Calculated properties

formula  symmetry  system  method  remark  calculated band-gap energy [eV]  expt.
ScTa4Fe5  P4/mmm  (110) surface, 8.6 Å film  DFT (r2SCAN)  -  0.00  -
AsInS$_3$  Immm  -  HSEsol  -  1.88  -
CsIn$_3$  I$\bar{4}$m2  -  DFT (r2SCAN)  doubtful: the gap is so narrow that the bands may be crossed or inverted  0.14  -
CsPo (11$\bar{2}$0) surface  P6$_3$/mmc  12.4 Å film  r²SCAN+rVV10  -  0.00  -
CoFe$_2$Hf$_6$N$_6$  Fmmm  -  DFT (PBEsol)  -  0.00  -
Au3Ag4  Immm  (010) surface, 4.1 Å film  hybrid DFT (HSE06)  -  0.00  -
thallium cobalt trichloride (TlCoCl$_3$)  P6$_3$/mmc  (10$\bar{1}$0) surface plane, 5.9 Å film  DFT (r2SCAN)  doubtful: the cells may be in different spin or electronic states, so their differences needn't come from the stated change  1.40  -
Hf$_3$O$_8$Zr  Pm  -  DFT (r2SCAN)  -  3.78  -
Au$_5$Cu$_6$Ni (010) surface  Cmmm  17.5 Å film  HISS  -  0.00  -
Co$_3$Fe$_4$Ni$_2$Pt (010) surface  Amm2  3.6 Å film  hybrid DFT (HSE06)  -  0.00  -
Br$_2$CsFSn (010) surface  P2$_1$/m  8.7 Å film  HISS+SOC  doubtful: the cells may differ in a second way, such as a distortion that only some of them made, so their differences needn't come from the stated change  4.26  -
Ba4PdRh7Cd4  Cm  -  DFT (r2SCAN)  -  0.00  -
BrCa$_2$Cl$_4$Cs$_4$I$_3$  Amm2  -  PBE0  -  6.04  -
Al$_2$Cu (010) surface  P2$_1$/m  9.7 Å film  hybrid DFT (HSE06)  -  0.00  bulk Al2Cu (Al2Cu type, I4/mcm): band gap 0 eV (a metal, no gap)
TiMoC  R3m  -  HISS  -  0.00  -
CNb$_2$STe  P3m1  -  optB88-vdW  -  0.00  -
CoCuPt$_2$ (11$\bar{2}$0) surface  R3m  6.7 Å film  hybrid DFT (HSE06)  -  0.00  -
Hf$_5$Ru$_6$Zr (010) surface  Cmmm  13.6 Å film  optB88-vdW  -  0.00  -
Al$_3$As$_3$In$_2$P$_2$ (100) surface  C2  13.6 Å film  r²SCAN+SOC  -  1.45  -
Hf$_5$In (110) surface  P4/mmm  6.6 Å film  DFT (r2SCAN)  -  0.00  -
Ba2TaN3  C2/c  (001) surface, 19.7 Å film  rev-vdW-DF2  -  1.83  -
Al$_4$Cu$_3$ (11$\bar{2}$0) surface  R$\bar{3}$m  7.0 Å film  hybrid DFT (HSE06)  -  0.00  -
HLuOSe (010) surface  P2$_1$/m  7.8 Å film  DFT (PBEsol)  -  2.68  -
LiNbO3-type ZnSnO3  R3c  -  B1WC  -  2.94  band gap 3.4 eV
BiMnO$_4$  I4$_1$/amd  -  hybrid DFT (HSE06)  -  0.79  -
Br$_3$ClCs$_2$Hg  Immm  -  DFT (PBEsol)  -  1.19  -
TaVFe  Imma  -  HISS  doubtful: it relaxed to a cell whose proportions differ from the given one's by over 8%  0.00  -
La$_4$N$_4$PdPt  Cmmm  -  hybrid DFT (HSE06)  -  0.42  -
CrRu2Be  Fm-3m  -  hybrid DFT (HSE06)  -  0.00  -
HfTaGe  P4/nmm  (100) surface, 9.5 Å film  DFT (r2SCAN)  -  0.00  -
AgIrMoW  -  (001) slab, about 10 Å thick (on the ordered crystal's own axes), with Ru for the outermost Mo  HISS+SOC  -  0.00  -
Lu$_2$MgO$_6$Ti (010) surface  P2$_1$/c  5.5 Å film  r²SCAN+rVV10  -  3.65  -